Calculated properties

InPbCsBr6 (space group No. 149)
functional: SevenNet-l3i5 (machine-learned potential)
elastic modulus C44: 3.89 GPa
highest zone-center phonon frequency of the computed cell: 151.8 cm^-1
Voigt-Reuss-Hill Poisson ratio ν_VRH: 0.312
longitudinal wave speed c_L in a polycrystal: 1.794 km/s
shear sound speed (polycrystalline): 0.939 km/s
elastic Debye temperature θ_D: 88.02 K

Bi3Sb9Se10Cl2Te6 (space group No. 1), far pair
functional: LDA
remark: doubtful: it includes the strain energy of another functional's geometry
energy of the pair relative to the two isolated defects: 0.042 eV

half-Heusler NiTiGe (110), 9.9 Å film
functional: GW (G₀W₀@r²SCAN)
remark: doubtful
calculated band gap: 0.42 eV

In5NiCo4 (110) (space group No. 123), 4.4 Å film
functional: PBEsol+DMFT
highest long-lived on-site d-electron moment in the paramagnetic (PM) phase: 1.272 μB
maximum instantaneous local moment of a d shell: 1.716 μB
effective mass enhancement: 3.634

Ni2CuAl (space group I4/mmm)
functional: r2SCAN
mean atomic volume: 11.2 A^3/atom

SnCu2Te3 (space group No. 8), Ag(Cu), 1 in 10
functional: HSE12s
electronic DOS in a window of about ±0.4 eV centered on the Fermi energy: 0.057 states/eV per atom

Ga2In2SeTe3 (space group No. 156), Cd(In) (site 1 of 2), 1 in 8
functional: OFR2
remark: doubtful: it includes the strain energy of another functional's geometry
energy of substitution: 0.70 eV

ScY2As2 (space group No. 127), neutral As(i), 30-atom cell, from the pure elements
functional: LDA
remark: doubtful: it includes the strain energy of another functional's geometry
defect formation energy: -1.90 eV

Ga3N2P (space group Imm2), Si substituting for P, 1 in 5
functional: r²SCAN+D3(BJ)+SOC
calculated width of the largest electronic gap close to E_F: 1.326 eV
calculated E_LUMO − E_HOMO: 0.000 eV

Ir2PdSn4 (space group R-3m), Cd substituting for Sn (6-fold site), 1 in 16
functional: optB88-vdW
remark: doubtful: it includes the strain energy of another functional's geometry
energy of substitution: 0.40 eV

Sc2ZrAlC (space group P4/mmm), neutral Zr vacancy, 30-atom cell, from the pure elements
functional: r2SCAN
defect formation energy: 3.44 eV

AlIn4As5 (100) (space group No. 82), 4.7 Å film
functional: MACE-MPA-0+D3(BJ) (machine-learned potential)
surface energy per unit area: 0.93 J/m²